Calculated properties

We ran PBEsol on NbNi [P4/mmm, No. 123] and found that its N(E) within ~0.2 eV of EF is 0.914 states/eV per atom, its Fermi velocity averaged over the Fermi surface is 4.499 10⁵ m/s, its Hill-averaged shear modulus GH is 55.01 GPa, its polycrystalline Young's modulus (Hill) is 151.8 GPa, its C11 is 321.9 GPa and its C12 is 142.2 GPa. Experimentally, NbNi (amorphous) has a Young's modulus of 130 GPa. When YIrAl [P-62m] is calculated with PBEsol, the E_form is -0.9 eV per atom. We ran PBEsol on InAl2 [I4/mmm, No. 139] and found that its N(E) within ~0.2 eV of EF is 0.448 states/eV per atom, its free-carrier plasma energy averaged over all directions is 11.44 eV, its ħω_p,ab is 11.79 eV, its Drude plasma energy ħω_p along the c axis is 10.70 eV, its bulk resistivity × MFP, directional mean is 5.775 10⁻¹⁶ Ω m² and its in-plane ρλ product is 5.452 10⁻¹⁶ Ω m². We ran WC on AuSnIn2 [Pm] and found that its N(E) within ~0.2 eV of EF is 0.392 states/eV per atom and its Fermi velocity averaged over the Fermi surface is 8.753 10⁵ m/s. We ran PBEsol on LaCuAl2Ga [I4mm, No. 107] (-3% biaxial strain in the (001) plane) and found that its cell volume per atom is 18 A^3/atom. We ran HSE06 on wurtzite BeO (+2.4% uniaxial strain along [1-100]) and found that its theoretical band gap is 9.3 eV. Experiment gives unstrained BeO (P63mc) a band gap of 10.6 eV. We ran PET-MAD-S 1.6 (machine-learned potential) on ScAuS2 [R-3m, No. 166] and found that its lowest zone-center optical phonon frequency (negative if imaginary) is 77.38 cm⁻¹. When Zr2ZnSi2 [C2/c, No. 15] is calculated with PET-OMat-S (machine-learned potential), the cell volume per atom is 17 A^3/atom. We ran r²SCAN+rVV10 on VMo3 [Fm-3m] and found that its cell volume per atom is 15 A^3/atom. When ReNbB2 [Amm2, No. 38] is calculated with HSEsol, the lowest zone-center optical phonon frequency (negative if imaginary) is 192.6 cm⁻¹. When Cd2Hg3ZnS6 [Cm, No. 8] is calculated with GAM, the directional harmonic mean hole mass ⟨1/mh*⟩⁻¹ is 0.241 m_0. We ran r2SCAN on Co2CuAl [I4/mmm, No. 139] and found that its N(E) within ~0.2 eV of EF is 0.449 states/eV per atom, its Fermi velocity averaged over the Fermi surface is 4.882 10⁵ m/s, its spin polarisation in the vicinity of the Fermi level is -22.97 % and its largest single-site spin moment (m_max) is 1.545 μB. When TiMo7 [P4/mmm, No. 123] is calculated with HISS, the cell volume per atom is 15 A^3/atom. We ran HSE06 on Ti5Mo [P4/mmm] and found that its cell volume per atom is 17 A^3/atom. When Ge2O3 [P21/c] is calculated with ωB97X, the theoretical band gap is 8.0 eV. When ordered K0.75Rb0.25TlS [P3m1, No. 156] is calculated with LDA, the average electron effective mass is 0.27 m_0. We ran PBEsol on Y4CS2 [Cmmm, No. 65] (remark: without LO-TO splitting) and found that its highest-frequency Γ mode without LO–TO splitting is 421 cm⁻¹. When Fe5Al4Si [P4/mmm, No. 123] is calculated with optB88-vdW, the N(E) within ~0.2 eV of EF is 1.041 states/eV per atom, the spin polarisation in the vicinity of the Fermi level is -55.75 % and the largest single-site spin moment (m_max) is 0.724 μB. When YCuSnSe2S [Cc] (+1.2% biaxial strain in the (100) plane) is calculated with PBEsol (remark: doubtful), the static relative permittivity is 38. When ZrMoSe3Te [P3m1, No. 156] is calculated with r2SCAN, the theoretical band gap is 0.0 eV. We ran PBEsol on Hf2InN [R3m, No. 160] and found that its Debye temperature from elastic constants is 360.6 K. We ran HSE06 on InGa2N2As [Imm2, No. 44] and found that its E_form is -0.1 eV per atom. We ran PBEsol on TiPt2 [Cmcm, No. 63] (remark: without LO-TO splitting) and found that its highest-frequency Γ mode without LO–TO splitting is 248 cm⁻¹. We ran PBEsol on Ba2IrCu [R3m, No. 160] (+0.75% biaxial strain in the (0001) plane) (remark: without LO-TO splitting) and found that its highest-frequency Γ mode without LO–TO splitting is 186 cm⁻¹.